First-principles data

1. amorphous indium gallium zinc oxide with an atomic ratio of In:Ga:Zn = 1:2:1, O atom (bonded to 2 In and 1 Ga; to 1 In and 2 Ga without the defect; 1.98 Å from the defect) at an O vacancy (charge +2; the missing O was bonded to 1 In and 2 Ga; nearest metals In at 1.8 Å, Ga at 1.9 Å, Ga at 2.2 Å, Ga at 3.5 Å and Zn at 3.7 Å): r²SCAN (remark: such values missed their lab check; a learned potential made the glass; includes a lasting rearrangement of the glass) ¹⁷O NMR quadrupolar coupling parameter C_Q 6.08 MHz, quadrupolar asymmetry parameter η$_{Q}$ 0.30
2. amorphous Ga-Zn-O with Ga:Zn = 1:1, O atom (bonded to 2 Ga and 2 Zn at 1.84 to 2.18 Å), defect-free quenched configuration #2: r²SCAN (remark: such values missed their lab check; a learned potential made the glass) ¹⁷O NMR quadrupolar coupling parameter C_Q 3.40 MHz, quadrupolar asymmetry parameter η$_{Q}$ 0.65
3. InGaZnO$_{4}$ in a low-density amorphous state at 5.24 g/cm³, O atom (bonded to 3 In at 2.06 to 2.11 Å), defect-free quenched configuration #6: r2SCAN with semicore states (remark: such values missed their lab check; a learned potential made the glass) ¹⁷O NMR quadrupolar coupling parameter C_Q 5.00 MHz
4. amorphous In-Ga-Zn oxide (In:Ga:Zn = 2:1:1), O atom (bonded to 3 In and 1 Zn at 2.00 to 2.32 Å), defect-free, quenched sample 6: r2SCAN with semicore states (remark: such values missed their lab check; a learned potential made the glass) ¹⁷O NMR quadrupolar coupling parameter C_Q -3.06 MHz
5. amorphous indium gallium zinc oxide with an atomic ratio of In:Ga:Zn = 5:1:3, O atom (bonded to 3 In and 1 Zn; 2.79 Å from the defect) at an O vacancy (charge 0; the missing O was bonded to 3 In and 1 Zn; nearest metals Zn at 1.6 Å, In at 2.0 Å, In at 2.2 Å, In at 2.4 Å and In at 3.6 Å): LAK on r2SCAN geometries (remark: such values missed their lab check; a learned potential made the glass; it may ionize in a larger cell) ¹⁷O NMR quadrupolar coupling parameter C_Q -1.66 MHz
6. amorphous In-Zn-O with In:Zn = 1:3, O atom (bonded to 2 In and 2 Zn; 3.28 Å from the defect) at an O vacancy (charge 0; the missing O was bonded to 1 In and 3 Zn; nearest metals Zn at 1.7 Å, Zn at 1.9 Å, In at 2.2 Å, Zn at 2.4 Å and Zn at 3.1 Å): LAK on r2SCAN geometries (remark: such values missed their lab check; a learned potential made the glass; it may ionize in a larger cell) ¹⁷O NMR quadrupolar coupling parameter C_Q 2.15 MHz
7. amorphous indium gallium zinc oxide with an atomic ratio of In:Ga:Zn = 3:1:2, O atom (bonded to 1 In, 1 Ga and 2 Zn; 3.04 Å from the defect) at an O vacancy (charge +2; the missing O was bonded to 2 In and 1 Ga; nearest metals In at 2.3 Å, In at 2.4 Å, Ga at 2.6 Å, Zn at 3.4 Å and Ga at 3.5 Å): LAK on r2SCAN geometries (remark: such values missed their lab check; a learned potential made the glass) ¹⁷O NMR quadrupolar coupling parameter C_Q -3.09 MHz
8. amorphous In-Ga-O with In:Ga = 1:1, O atom (bonded to 3 In and 1 Ga; 3.06 Å from the defect) at an O vacancy holding two H (charge +2; as one H on metal and a hydroxyl; the missing O was bonded to 1 In and 2 Ga; nearest metals Ga at 1.6 Å, In at 2.1 Å, Ga at 2.7 Å, Ga at 3.0 Å and In at 3.2 Å): HSE06 on r2SCAN geometries (remark: such values missed their lab check; a learned potential made the glass) ¹⁷O NMR quadrupolar coupling parameter C_Q -4.18 MHz
9. amorphous indium gallium zinc oxide with an atomic ratio of In:Ga:Zn = 4:2:3, O atom (bonded to 2 In and 2 Zn; 3.38 Å from the defect) at interstitial H (charge -1; as H on metal; nearest metals Zn at 1.6 Å, In at 2.1 Å, In at 2.9 Å, In at 3.0 Å and In at 3.1 Å): r²SCAN (remark: such values missed their lab check; a learned potential made the glass; usually not the lowest form at this charge) ¹⁷O NMR quadrupolar coupling parameter C_Q -1.66 MHz, quadrupolar asymmetry parameter η$_{Q}$ 0.88
10. amorphous In-Ga-Zn oxide (In:Ga:Zn = 1:3:2), O atom (bonded to 2 Ga and 1 Zn; 2.93 Å from the defect) at an O vacancy (charge +2; the missing O was bonded to 2 Ga and 1 Zn; nearest metals Ga at 2.3 Å, Zn at 2.7 Å, Ga at 3.2 Å, Ga at 3.4 Å and Zn at 3.5 Å): LAK on r2SCAN geometries (remark: such values missed their lab check; a learned potential made the glass) ¹⁷O NMR quadrupolar coupling parameter C_Q 5.00 MHz
11. amorphous indium gallium zinc oxide with an atomic ratio of In:Ga:Zn = 1:4:1, O atom (bonded to 1 In and 2 Ga; 3.54 Å from the defect) at interstitial H (charge +1; as a hydroxyl; nearest metals Ga at 2.5 Å, Ga at 2.5 Å, Ga at 2.7 Å, Ga at 2.7 Å and Ga at 2.8 Å): HSE06 on r2SCAN geometries (remark: such values missed their lab check; a learned potential made the glass) ¹⁷O NMR quadrupolar coupling parameter C_Q 5.82 MHz
12. amorphous In-Zn-O with In:Zn = 1:2, O atom (bonded to 2 In and 2 Zn; 2.90 Å from the defect) at an O vacancy (charge 0; the missing O was bonded to 2 In and 2 Zn; nearest metals In at 2.0 Å, Zn at 2.0 Å, Zn at 2.1 Å, In at 2.4 Å and Zn at 3.4 Å): HSE06 on r2SCAN geometries (remark: such values missed their lab check; a learned potential made the glass; it may ionize in a larger cell) ¹⁷O NMR quadrupolar coupling parameter C_Q 3.66 MHz